Calculated properties

[r²SCAN+D3(BJ)] WMoS2Se2 (space group Cm), sheet, 2 layers: conduction band minimum below the vacuum level = 4.10 eV
[DFT (PBEsol)] (010) Sc3InAlN5 surface (space group #44), 6.7 Å film: conduction band minimum below the vacuum level = 3.15 eV
[PBE+D3(BJ)] rock-salt ZnO (space group Fm-3m), (001) surface, 10.8 Å film: conduction band minimum below the vacuum level = 4.50 eV [measured: ZnO (wurtzite, P63mc): electron affinity 4.35 eV]
[PBE+rVV10L] (0001) magnesium metagermanate ilmenite surface, 18.3 Å film: conduction band minimum below the vacuum level = 2.05 eV
[DFT (PBE)] carbon (C), F_C center in a sheet, under +3.2% of biaxial strain in its plane, 1 in 32: conduction band minimum below the vacuum level = 4.75 eV
[HSE06@PBE] CdZnTe2, (110) film, about 9 Å thick: conduction band minimum below the vacuum level = 3.30 eV
[DFT (r2SCAN)] (11-20) wurtzite beryllium telluride surface, 16.0 Å film: conduction band minimum below the vacuum level = 2.89 eV
[DFT (PBE)] Sb2Se3, sheet: conduction band minimum below the vacuum level = 4.97 eV
[DFT (PBEsol)] (11-20) ilmenite sodium antimonate surface (space group #148), 5.3 Å film (remark: doubtful: the cells may differ in a second way, such as a distortion that only some of them made, so their differences needn't come from the stated change): conduction band minimum below the vacuum level = 4.53 eV
[PBE0@PBE] (100) tetragonal germania surface, 4.4 Å film: conduction band minimum below the vacuum level = 5.18 eV
[optB88-vdW] (11-20) rhombohedral germanium telluride surface, 8.3 Å film: conduction band minimum below the vacuum level = 4.01 eV [measured: GeTe (R3m): electron affinity 4.2 eV (2e+20 carriers per cm³, from Al-Al2O3-GeTe junction, tunnelling)]
[DFT (PBE)] boron nitride (BN), free-standing 2D crystal: conduction band minimum below the vacuum level = 1.16 eV
[PBEsol+D3] Zn3SeTe2 (space group P3m1), (11-20) surface, 4.3 Å film: conduction band minimum below the vacuum level = 2.87 eV
[r²SCAN+D3(BJ)] tetragonal tin monoxide, free-standing 2D crystal, 1 layer: conduction band minimum below the vacuum level = 2.32 eV [measured: SnO (P4/nmm): electron affinity 3.8 eV (printed film about 4 nm thick, UPS)]
[DFT (PBE)] (11-20) CsNaCl2 surface (space group #166), 4.4 Å film: conduction band minimum below the vacuum level = 1.40 eV
[DFT (r2SCAN)] (11-20) InScO3 surface (space group #161), 10.8 Å film: conduction band minimum below the vacuum level = 4.25 eV